r2SCAN+rVV10 shifted to the HSE06 gap predicts that rhombohedral KAg2RhCl6 (R-3, no. 148) has an ordinary index no at 589 nm (E ⊥ c) of 1.98 and an index of refraction for c-polarized light (589 nm) of 1.88.
r2SCAN+rVV10 predicts that tetragonal AuAlTe2 (I-42m, no. 121) has an electron DOS effective mass of 0.36 m_e, a conduction-band effective DOS at 300 K of 5.3e+18 cm⁻³, a CB1–CB2 separation of 0.96 eV, an effective mass (holes) of 0.45 m_e, a m*_DOS,h of 2.1 m_e and a NV (300 K) of 7.5e+19 cm⁻³.